First-principles data

a 4-layer stack of GaSe in AbbA CaaC AccA CbbC stacking, sites lettered from the bottom, anions in capitals by r²SCAN+rVV10 (remark: not checked against measurements) => layer-projected weight of the conduction band minimum (CBM) on layer 1 from the bottom 19 %, layer-projected weight of the conduction band minimum (CBM) on layer 2 from the bottom 31 %, layer-projected weight of the conduction band minimum (CBM) on layer 3 from the bottom 31 %, layer-projected weight of the conduction band minimum (CBM) on layer 4 from the bottom 19 %